harmonic transition-state theory on r2SCAN+rVV10//rev-vdW-DF2 run on reaction Ru(C6H6)(tmm)* → Ru(CH2C(CH)CH2)(C6H6)* + H* on Ru(0001) precovered with 12.6 O per nm², 1.59 nm² cell, tmm: trimethylenemethane (remark: the same calculation in rev-vdW-DF2 missed its lab check on clean surfaces' barriers; the barrier may be too low, as DFT didn't follow the whole path; any barrier to entering the layer is left out) finished: log10 of the reactive sticking probability at 300 °C, assuming no blocking by the layer = -0.4
harmonic transition-state theory on rev-vdW-DF2 run on the reaction N2H4* → NH2NH* + H* on Ir(111) precovered with 1.2 (MeCp) per nm², 1.61 nm² cell (remark: this method missed its lab check on clean surfaces' barriers; any barrier to entering the layer is left out) finished: log10 of the reactive sticking probability at 300 °C, assuming no blocking by the layer = 0.0